formula & symmetry & case & theory & result \\
\hline
trigonal CsAlAsH & P3m1, no. 156 & +2.4% biaxial strain parallel to (0001) & PET-OMat-S+D3(BJ) (machine-learned potential) & E_strained − E_unstrained 6.669 meV per atom; average of the two in-plane principal stresses (tension taken as positive) 1.768 GPa \\
monoclinic Sc6BC & P2/m, no. 10 & -1.6% biaxial strain parallel to (001) & PBEsol & mean density of states in a window of roughly ±0.2 eV centred on EF 1.130 states/eV per atom; E_strained − E_unstrained 5.767 meV per atom; average of the two in-plane principal stresses (tension taken as positive) -2.758 GPa \\